{"compound": "Ta2O5", "space_group": "Pmma", "method": "r2SCAN meta-GGA", "remark": "has imaginary modes", "most imaginary phonon frequency [cm-1]": -122, "highest phonon frequency [cm-1]": 1007, "highest longitudinal phonon frequency at gamma [cm-1]": 963}
{"compound": "Mg2CdTe3", "space_group": "Cc", "system": "electrons", "method": "HSE06 + spin-orbit coupling", "highest power factor over relaxation time (with a coefficient of at least 100 microvolt per K, 900 K) [×10¹⁰ W/(m K² s)]": 8.0}
{"compound": "AgBiO3", "space_group": "R-3", "method": "r2SCAN meta-GGA", "formation energy [eV per atom]": -0.66}
{"compound": "trirutile lithium hexafluorotitanate", "method": "r2SCAN meta-GGA", "rms displacement at 298 K (Li, c) [Å]": 0.116, "rms displacement at 298 K (Li, perpendicular to c) [Å]": 0.134, "rms displacement at 298 K (Ti, c) [Å]": 0.079, "rms displacement at 298 K (Ti, perpendicular to c) [Å]": 0.082, "rms displacement at 298 K (F, c) [Å]": 0.106, "rms displacement at 298 K (F, perpendicular to c) [Å]": 0.112}